Calculated properties

formula, case, theory, result
"wurtzite AlN alloyed with Ca and Ti at 8.33% and 8.33% of the cation sites, respectively", "(0001) layer biaxially strained by +3%, one Al40Ca4Ti4N48 quasirandom cell, no configurational averaging", r2SCAN+rVV10, "mean Born effective charge of Al, ⊥ c 2.60 e; average cc component of the Born effective charge tensor of Al 2.79 e; mean Born effective charge of Ca, ⊥ c 2.11 e; average cc component of the Born effective charge tensor of Ca 2.39 e; mean Born effective charge of Ti, ⊥ c 3.45 e; average cc component of the Born effective charge tensor of Ti 4.00 e"
wurtzite AlN with Nd on 25% of the cation sites, "stress-free, one quasi-random Al36Nd12N48 cell", r2SCAN+rVV10, "mean Born effective charge of Al, ⊥ c 2.64 e; average cc component of the Born effective charge tensor of Al 2.72 e; mean Born effective charge of Nd, ⊥ c 3.47 e; average cc component of the Born effective charge tensor of Nd 3.61 e; mean Born effective charge of N, ⊥ c -2.85 e; average cc component of the Born effective charge tensor of N -2.95 e"
wurtzite AlN with Zn on 8.33% of the cation sites and Zr on 8.33% of the cation sites, "(0001) film at 0% biaxial strain, one quasi-random Al40Zn4Zr4N48 cell", r2SCAN+rVV10, "mean Born effective charge of Al, ⊥ c 2.58 e; average cc component of the Born effective charge tensor of Al 2.74 e; mean Born effective charge of Zn, ⊥ c 1.80 e; average cc component of the Born effective charge tensor of Zn 1.99 e; mean Born effective charge of Zr, ⊥ c 3.81 e; average cc component of the Born effective charge tensor of Zr 4.40 e"
wurtzite AlN with Zn on 16.7% of the cation sites and Si on 16.7% of the cation sites, "(0001) film at +3% biaxial strain, one quasi-random Al32Zn8Si8N48 cell", r2SCAN+rVV10, "mean Born effective charge of Al, ⊥ c 2.60 e; average cc component of the Born effective charge tensor of Al 2.77 e; mean Born effective charge of Zn, ⊥ c 1.87 e; average cc component of the Born effective charge tensor of Zn 1.97 e; mean Born effective charge of Si, ⊥ c 3.13 e; average cc component of the Born effective charge tensor of Si 3.20 e"